First-principles data

| crystal | system | functional | remark | cant angle of the chains from the surface normal [degrees] |
|---|---|---|---|---|
| bare tetragonal SrTiO3(001), SrO-ended | ordered monolayer of the alcohol C8H18O (R-OH → RO* + H*, R = octyl, H* on a surface anion), areal density 3.3 nm⁻², 1-molecule supercell | rev-vdW-DF2 | this kind of calculation missed its lab check; such tilts were far too large | 55 |
| bare TiC(100) | ordered monolayer of the thiol C8H18S (R-SH → RS* + ½ H2, R = octyl), 5.36 molecules per nm², 1 per cell | rev-vdW-DF2 | this kind of calculation missed its lab check; such tilts were far too large | 24 |
| fully OH-capped 4H-SiC(0001) surface, one OH per topmost Si | ordered monolayer of the aminosilane C8H21NSi (O-H* + R-SiMe2(NMe2) → O-SiMe2R* + HNMe2, R = butyl), areal density 2.04 nm⁻², 1-molecule supercell | rev-vdW-DF2 | this kind of calculation missed its lab check; on the hexagonally stacked one of this polytype's two terraces; such tilts were far too large | 33 |
| bare rutile GeO2(110) | ordered monolayer of the amine C4H11N (R-NH2 → RNH2*, R = butyl), areal density 2.8 nm⁻², 1-molecule supercell | rev-vdW-DF2 | this kind of calculation missed its lab check; sensitive to the slab's thickness; such tilts were far too large | 67 |